compound	space group	system	theory	result
Hf2TiVN4	P2/m	-2.4% biaxial strain in the (001) plane	GGA-PBE	volume 10.3 Å³ per atom
AsSbI6	-	atomically thin sheet	GGA-PBE	theoretical smallest direct gap 2.206 eV
TaNbC2	R-3m	-	GGA-PBE	formation energy -0.64 eV per atom
NiAs-type SnCu	-	at 6 GPa	GGA-PBEsol	change in volume -5.578 %
Ga3ScAl2N6	P31m	-0.5% biaxial strain in the (0001) plane	GGA-PBEsol	theoretical smallest direct gap 2.838 eV
fcc Cd	-	-	GGA-PBEsol	density of states within about 0.2 eV of the Fermi level 0.357 states/eV per atom
Sc3C2I	P-3m1	-	GGA-PBEsol	bulk modulus 102 GPa
zinc-blende SiGe	-	-	DFT-LDA	volume 20.6 Å³ per atom
Ga4Al2P3N3	Pm	-	GGA-PBEsol	lowest optical phonon at the zone centre (negative if imaginary) 59.83 cm⁻¹
TiNbGe2Si2	C2	-0.8% biaxial strain in the (100) plane	GGA-PBE	longest distance from Ge to its first shell of neighbours 3.316 Å; strain normal to the (100) plane 0.349 %
KMoIn2F6	Fm-3m	-	r²SCAN	formation energy -2.33 eV per atom
Sc5InN6	P4/mmm	-	r²SCAN	volume 11.7 Å³ per atom